DFT results

At the r2SCAN+rVV10 level, Nb$_{2}$Sn$_{2}$S$_{5}$ClSe$_{2}$ (#156) (middle one of the dopant pairs) shows a density of electronic states g(E) within roughly 0.4 eV on either side of the Fermi level of 0.244 states/eV per atom. At the PBE level, Cs substituting for Ba in Ba2NbTiO6 (P4/mmm) (1 in 6) shows a density of electronic states g(E) within roughly 0.4 eV on either side of the Fermi level of 0.176 states/eV per atom. According to rev-vdW-DF2, ZrNbS$_{3}$Te (#156) has a density of electronic states g(E) within roughly 0.4 eV on either side of the Fermi level of 0.748 states/eV per atom. At the LDA level, neutral antisite Sb on the B sublattice (SbB) in GaBNSb (#160) (supercell size: 28 atoms) shows a density of electronic states g(E) within roughly 0.4 eV on either side of the Fermi level of 0.198 states/eV per atom. At the PBE level, a neutral Be-site vacancy (VBe) (8-fold site) in intermetallic Be$_{5}$Zr (#191) (supercell size: 54 atoms) shows a density of electronic states g(E) within roughly 0.4 eV on either side of the Fermi level of 0.293 states/eV per atom. According to PBE+D3(BJ), a sheet of Sn$_{2}$GeTe$_{2}$Se$_{4}$ has a density of electronic states g(E) within roughly 0.4 eV on either side of the Fermi level of 0.325 states/eV per atom. At the optB88-vdW level, Bi substituting for Sb in AuSb2 (Pa-3) (1 in 16) shows a density of electronic states g(E) within roughly 0.4 eV on either side of the Fermi level of 0.430 states/eV per atom. At the r²SCAN level, a neutral W-site vacancy (VW) in intermetallic WNb$_{2}$ (#164) (biaxial ε$_{∥}$ = +1% in (0001) ({111} in cubic indices), 27 atoms/cell) shows a density of electronic states g(E) within roughly 0.4 eV on either side of the Fermi level of 0.973 states/eV per atom.